r²SCAN run on monoclinic HfO2 (P21/c), (0 1 0) surface, baddeleyite structure, axes a < b < c, β = 100°, 15.5 Å slab, relaxed in the 1×1 cell, cut between atomic planes 0.08 Å apart, with O outermost on both sides, for the outermost O atom (remark: may depend on the slab's thickness; the slab may have begun to change phase, so it may depend on the thickness) finished: atomic displacement along the outward surface normal from the bulk-truncated position = -0.37 Å, magnitude of the lateral shift from the unrelaxed bulk position = 0.32 Å, q_Bader = -1.24 e, shortest oxygen-hafnium distance = 1.971 Å
rev-vdW-DF2 run on CH2NH2(a) → CHNH2(a) + H(a) on CoAl(110)-Al/Co (remark: this method missed its lab check) finished: activation energy from the adsorbed reactant = 0.21 eV
LDA run on periodic stack of TiO2 and GeO2 (101) layers sharing one rutile lattice, 2 and 1 cation planes in turn, stress-free, space group P21/c, the ideal rutile cell's axes, single domain at 0 K and fixed strain (remark: the same calculation in r2SCAN+rVV10 missed its lab check; undoped rutile TiO2 comes out much too soft) finished: relative permittivity perpendicular to the layers, evaluated between ±1 MV/cm = 34.8, change in cross-plane polarization from 0 to 1 MV/cm = 2.99 μC cm⁻², capacitive energy density with an electric field of 1 MV/cm across the layers = 1.50 J/cm³
HSE06 run on Si, complex formed by a substitutional Se impurity and the vacancy, charge 0, spin 1, about C3v symmetry, nucleus: Si with 4 Si at 2.35 to 2.37 Å, 2.37 Å from the atom with the most spin, mean of 6 alike (remark: the ground state is unsure; the isotropic part lacks core polarization) finished: weakest principal silicon-29 hyperfine coupling = -8.56 MHz, intermediate-magnitude principal value of the ²⁹Si hyperfine tensor = -9.44 MHz, largest-magnitude principal component of A(²⁹Si) = -16.0 MHz
PBEsol on r²SCAN geometries run on trigonal V2N (P-31m), Cu solute, rich limits set by the pure elements or spontaneous vacancies, ignoring other compounds (remark: not checked against measurements) finished: V-rich equilibrium activation enthalpy of interstitial diffusion, with its most stable site as the zero of energy = 3.19 eV, N-rich equilibrium activation enthalpy of interstitial diffusion, with its most stable site as the zero of energy = 4.87 eV
DD-RSH-CAM run on cristobalite-like GeSe2 (I-42d), In substituting for Ge (remark: a lower state may be missing; a further charge may be stable; this method missed its lab check) finished: maximum stable charge state, q_max = 1 e, lowest stable charge state = -1 e
r²SCAN run on tetragonal BaTiO3 (P4mm), tetragonal perovskite structure, in tension along [100], other stresses relaxed (remark: in r2SCAN the structure is unstable, or nearly so, even before it's strained) finished: interatomic distance of the most elongated Ti-O neighbor pair at 0% strain in tension = 1.993 Å, interatomic distance of the most elongated Ti-O neighbor pair at 1% strain in tension = 2.011 Å, interatomic distance of the most elongated Ti-O neighbor pair at 2.5% strain in tension = 2.040 Å, interatomic distance of the most elongated Ti-O neighbor pair at 5% strain in tension = 2.088 Å, interatomic distance of the most elongated Ti-O neighbor pair at 7.5% strain in tension = 2.137 Å, interatomic distance of the most elongated Ti-O neighbor pair at 10% strain in tension = 2.187 Å
rev-vdW-DF2 run on AlH3(NEtMe2) adsorbed on bare Cu(111), coverage 1.14 per nm², reacted: split into AlC4H13N (on Cu) and H (on Cu), 1 Al-H bond opened (remark: the same calculation in r2SCAN+rVV10 missed its lab check; other products may be lower) finished: reaction energy for chemisorption from the gas, with reaction at the surface (negative = exothermic) = -1.68 eV